Calculated properties

| Compound | Space group | System | Method | Strain averaged over the two transverse directions [%] |
|---|---|---|---|---|
| ordered InP0.125As0.875 | R3 | uniaxially strained by -0.75% along [1-100] | PBE | 0.217 |
| Ga3AlIn2N6 | P31m | -1.5% uniaxial strain along [1-100] | r2SCAN | 0.393 |
| NASICON-type O12P3RbSn2 | - | uniaxially strained by -0.8% along [0001] | r2SCAN | 0.314 |
| AlAsGaSb | P3m1 | uniaxially strained by +1.2% along [1-100] | PBE | -0.278 |
| Al3Ga2InN6 | P3m1 | uniaxially strained by -3% along [0001] | PBEsol | 0.746 |
| C5WZr4 | R-3m | uniaxially strained by +1.2% along [0001] | PBEsol | -0.300 |
| SrAgAs | P63/mmc | -1.2% uniaxial strain along [1-100] | LDA | 0.392 |
| Mg6S7Zn | R-3m | uniaxially strained by -1.5% along [0001] | PBE | 0.335 |